Computed values

At the PBEsol level, the neutral N interstitial in CuNi3Ca2Si2 in P3m1, trigonal (32-atom supercell, elemental reference states) (remark: doubtful) shows a defect formation enthalpy ΔHf of -0.1 eV.

At the PBEsol level, a neutral Ta vacancy in GaTa6Sb in Pm-3, cubic (32-atom supercell, elemental reference states) shows a defect formation enthalpy ΔHf of 2.1 eV.

According to PBEsol, SnPbPo2 (11-20) in R-3m, rhombohedral (4.6 Å slab) has an electron affinity (EA) of 3.8 eV.

At the PBEsol level, a neutral Mo vacancy in CuMo2Ti3 in P4/mmm, tetragonal (24 atoms per supercell) shows a DOS within ~0.4 eV of EF of 1.125 states/eV per atom.

According to MGGAC, ZnAg2Ca3 (110) in P4/mmm, tetragonal (10.2 Å slab) has a work function Φ of 3.0 eV.

At the PBEsol level, Hg2ZnS3 in Cmc21 shows a formation enthalpy of -0.4 eV/atom.

At the r²SCAN level, VTa2O6 (010) in C2/m, monoclinic (7.4 Å slab) shows a calculated band gap Eg of 0.7 eV.

According to PBEsol, a film, in (10-11) orientation, of Cr6Ta7 (about 8 Å thick, with iron in place of the outermost chromium) has a magnetic moment of 0.2 Bohr magnetons per atom.

At the HSE06 level, Ni5Ir4 (110) in I4/mmm, tetragonal (5.5 Å slab) (remark: doubtful: it includes the strain energy of another functional's geometry) shows an E_surf of 2.7 J m-2.

At the HSE06 level, SrLiAgAlSe4 in C2 shows a calculated band gap Eg of 0.0 eV.

According to HSE06, FeN2 in Pnnm, orthorhombic has a DOS within ~0.2 eV of EF of 0.149 states/eV per atom.

At the PET-OMat-S (machine-learned potential) level, Fe substituting for Ni (next to 1 Ge and 11 Ni) in Ni8Ge in I4/mmm (1 in 24) shows a substitution energy of -0.2 eV.

At the AM05 level, Sc4As2PSe in P4/mmm, tetragonal (remark: doubtful: it includes the strain energy of another functional's geometry) shows an excess enthalpy over a mechanical mixture of Pm-3m Sc4As3Se and Pm-3m Sc4P3Se of 6.512 meV per atom.

At the LDA level, Au2Cu in I4/mmm shows a calculated band gap Eg of 0.0 eV.

At the SCAN+rVV10 level, CsFeI2Br in C2/m shows a magnetic moment of 0.8 Bohr magnetons per atom.

According to HSE06, Sn2Ga2Co3 in C2/m, monoclinic has a calculated band gap Eg of 0.0 eV.